compound & system & functional & remark & result \\
\hline
the reaction cyclo[CH(SiH)CHCHCHCH]* → (Cp)* + SiH* on Si-terminated ZrSi2(021) (axes c < a < b) & - & optB88-vdW//rev-vdW-DF2 & the same calculation in rev-vdW-DF2 missed its lab check & activation barrier from the adsorbed reactant 0.30 eV \\
CH2CHCC* → CHCHCC* + H* on Ru(10-15) & - & r2SCAN+rVV10//rev-vdW-DF2 & the same calculation in rev-vdW-DF2 missed its lab check & activation barrier from the adsorbed reactant 0.58 eV \\
loss of one H atom from adsorbed CHC to the N/Ti-terminated TiN(100) surface, leaving C2* and H* & - & RPBE//rev-vdW-DF2 & - & activation barrier from the adsorbed reactant 2.36 eV \\
reaction RuCl2(CO)* → RuCl(CO)* + Cl* on Ru/Si-terminated CsCl-type RuSi(110) & - & RPBE//rev-vdW-DF2 & the saddle has no imaginary mode on a rigid slab & activation barrier from the adsorbed reactant 0.28 eV \\
reaction Mo((CH3)3CN)2(N(CH3)2)2* → Mo((CH3)3CN)(N(CH3)2)2* + (CH3)3CN* on Mo(110) precovered with 2.3 (CH3)3CN per nm² & 1.75 nm² of surface per periodic cell & rev-vdW-DF2 & this method missed its lab check on clean surfaces' barriers & activation barrier from the adsorbed reactant 0.81 eV; energy of the transition state relative to the gas-phase reactant -0.81 eV; energy of the transition state less that on the clean surface, both relative to the gas 3.41 eV \\
*AlHCl → *AlCl + *H on Al3Ti(110) (Al-terminated) & - & RPBE//rev-vdW-DF2 & - & activation barrier from the adsorbed reactant 0.35 eV \\
*HCO → *CO + *H on RuAl(100) (Al-terminated) & - & optB88-vdW//rev-vdW-DF2 & the same calculation in rev-vdW-DF2 missed its lab check & activation barrier from the adsorbed reactant 0.77 eV \\
reaction Al(acac)* → Al* + acac* on Al-terminated θ-CuAl2(001) precovered with 10.9 O per nm² & 1.46 nm² cell, acac: acetylacetonate & rev-vdW-DF2 & this method missed its lab check on clean surfaces' barriers; the surface itself rearranges; the layer rearranges into a lower form than its reference; the layer has a lower arrangement that the search missed; the saddle has no imaginary mode on a rigid slab; counts from the reactant's rearranged layer; the top may be too high, as its layer is in a higher form than the reactant's; may include a further rebuilding of the surface; the barrier may be too low, as DFT didn't follow the whole path & activation barrier from the adsorbed reactant 2.15 eV \\
AlH2Cl* → AlH2* + Cl* on Ir(111) & - & r2SCAN+rVV10//rev-vdW-DF2 & the same calculation in rev-vdW-DF2 missed its lab check; a bond is so stretched that an adsorbate may be little more than its pieces; the barrier may be far too high, as the path may not begin at the reactant's lowest pose & activation barrier from the adsorbed reactant 1.48 eV \\
SiF2CH3* ⟶ SiFCH3* + F* at the Si-terminated (011) facet of PtSi (lattice constants b < a < c) & - & r2SCAN+rVV10//rev-vdW-DF2 & the same calculation in rev-vdW-DF2 missed its lab check & activation barrier from the adsorbed reactant 0.66 eV \\
transfer of one hydrogen atom from CH4* to the surface, leaving CH3*, on Al/Ni-terminated NiAl(110) at an initial coverage of 12.8 Al* per nm² & 0.94 nm² of surface per periodic cell & optB88-vdW//rev-vdW-DF2 & the same calculation in rev-vdW-DF2 missed its lab check on clean surfaces' barriers & activation barrier from the adsorbed reactant 1.59 eV; energy of the transition state relative to the gas-phase reactant 1.44 eV; energy of the transition state less that on the clean surface, both relative to the gas 0.12 eV \\
the reaction cyclo[CCCH2CH2CHCHCHCH2]* → cyclo[CCCH2CHCHCHCHCH2]* + H* on Al/Ir-terminated IrAl(110) & - & rev-vdW-DF2 & this method missed its lab check & activation barrier from the adsorbed reactant 0.82 eV \\